Simulation summary

| Crystal | Symmetry | System | Theory | Result |
|---|---|---|---|---|
| AlGaPbSe₄ | P4/nbm | - | B3LYP | isotropic shear modulus μ (Hill approximation) 14.17 GPa; isotropic Young's modulus in the Voigt–Reuss–Hill (VRH) scheme 36.68 GPa; c11 38.12 GPa; c12 27.36 GPa; c13 14.48 GPa; c33 84.84 GPa |
| LiNaSe₃Zr | C2/m | - | PET-OMAD-S (machine-learned potential) | isotropic shear modulus μ (Hill approximation) 25.11 GPa; isotropic Young's modulus in the Voigt–Reuss–Hill (VRH) scheme 61.92 GPa; highest Gamma-point phonon wavenumber of the calculated cell 272.5 cm⁻¹; ΔE_mix vs. C2/m Na₂ZrSe₃ and C2/m Li₂ZrSe₃ 4.392 meV atom⁻¹; Hill-averaged Poisson ratio 0.233; longitudinal wave speed c_L in a polycrystal 3.986 km s⁻¹ |
| NbPdGeSi | Pmn21 | - | PET-OMat-S (machine-learned potential) | isotropic shear modulus μ (Hill approximation) 43.18 GPa; isotropic Young's modulus in the Voigt–Reuss–Hill (VRH) scheme 117.3 GPa; Hill-averaged Poisson ratio 0.358; longitudinal wave speed c_L in a polycrystal 5.117 km s⁻¹; v_t (polycrystal) 2.404 km s⁻¹; θ_D from the mean sound velocity 315.4 K |
| O₈P₂SrZr | P-3 | - | SevenNet-l3i5 (machine-learned potential) | isotropic shear modulus μ (Hill approximation) 31.87 GPa; isotropic Young's modulus in the Voigt–Reuss–Hill (VRH) scheme 82.73 GPa; Hill-averaged Poisson ratio 0.298; longitudinal wave speed c_L in a polycrystal 5.639 km s⁻¹; v_t (polycrystal) 3.025 km s⁻¹; θ_D from the mean sound velocity 411.0 K |
| LiBS2 | I-42d | - | SevenNet-0+D3(BJ) (machine-learned potential) | isotropic shear modulus μ (Hill approximation) 21.23 GPa; isotropic Young's modulus in the Voigt–Reuss–Hill (VRH) scheme 57.37 GPa; c11 120.8 GPa; c12 60.77 GPa; c13 52.93 GPa; c33 58.65 GPa |
| Ti2MoAl | Ama2 | - | PET-MAD-S 1.6 (machine-learned potential) | isotropic shear modulus μ (Hill approximation) 49.26 GPa; isotropic Young's modulus in the Voigt–Reuss–Hill (VRH) scheme 131.2 GPa; Hill-averaged Poisson ratio 0.332; longitudinal wave speed c_L in a polycrystal 5.857 km s⁻¹; v_t (polycrystal) 2.938 km s⁻¹; θ_D from the mean sound velocity 390.1 K |
| BeZnPbSiAs4 | I-4 | - | MACE-MPA-0 (machine-learned potential) | isotropic shear modulus μ (Hill approximation) 23.87 GPa; isotropic Young's modulus in the Voigt–Reuss–Hill (VRH) scheme 63.67 GPa; c11 83.12 GPa; c12 52.87 GPa; c13 52.37 GPa; c33 92.98 GPa |
| AlNbO4 | I-4m2 | - | PET-OMat-S+D3(BJ) (machine-learned potential) | isotropic shear modulus μ (Hill approximation) 61.56 GPa; isotropic Young's modulus in the Voigt–Reuss–Hill (VRH) scheme 165.2 GPa; c11 351.8 GPa; c12 118.6 GPa; c13 115.2 GPa; c33 209.0 GPa |
| Cu₂GaInO₄ | Pmma | - | GGA-PBEsol | isotropic shear modulus μ (Hill approximation) 47.87 GPa; isotropic Young's modulus in the Voigt–Reuss–Hill (VRH) scheme 129.7 GPa; Hill-averaged Poisson ratio 0.355; longitudinal wave speed c_L in a polycrystal 5.785 km s⁻¹; v_t (polycrystal) 2.744 km s⁻¹ |
| Hg3Zn2STe4 | Cm | - | PET-MAD-S 1.6 (machine-learned potential) | isotropic shear modulus μ (Hill approximation) 17.02 GPa; isotropic Young's modulus in the Voigt–Reuss–Hill (VRH) scheme 45.28 GPa; Hill-averaged Poisson ratio 0.330; longitudinal wave speed c_L in a polycrystal 3.107 km s⁻¹; v_t (polycrystal) 1.566 km s⁻¹; θ_D from the mean sound velocity 167.3 K |
| LaLuH4 | P4/nmm | 2 + 2 superlattice | PET-OMat-S (machine-learned potential) | isotropic shear modulus μ (Hill approximation) 40.71 GPa; isotropic Young's modulus in the Voigt–Reuss–Hill (VRH) scheme 102.8 GPa; Hill-averaged Poisson ratio 0.262; longitudinal wave speed c_L in a polycrystal 4.257 km s⁻¹; v_t (polycrystal) 2.416 km s⁻¹; θ_D from the mean sound velocity 343.6 K |
| LaAs2P | Pm | - | PET-OMat-S (machine-learned potential) | isotropic shear modulus μ (Hill approximation) 35.78 GPa; isotropic Young's modulus in the Voigt–Reuss–Hill (VRH) scheme 89.65 GPa; Hill-averaged Poisson ratio 0.253; longitudinal wave speed c_L in a polycrystal 4.408 km s⁻¹; v_t (polycrystal) 2.536 km s⁻¹; θ_D from the mean sound velocity 291.3 K |